Calculated properties

Calculations on FeNi$_{3}$Si$_{4}$ (space group R3, #146) with r2SCAN yield a bulk modulus of 206 GPa.
With r2SCAN, we obtain for Mo3IrZn (space group Cmmm) a theoretical density of 12.15 g/cm3, an energy above the convex hull of competing phases of 115 meV/atom, a cohesion energy of 5.15 eV/atom and a DOS(E$_{F}$) of 0.72 per eV per atom.